DFT results

Crystal & Space group & System & Method & Result \\
\hline
BaLa8Ir4 & C2/m & (110) surface, 12.3 Å film & hybrid DFT (HSE06) & work function 2.59 eV \\
BaCoSe2O8 & R-3 & neutral missing O atom (4-fold site), 36-atom supercell, elemental reference states & DFT-PBEsol & defect formation energy 1.30 eV \\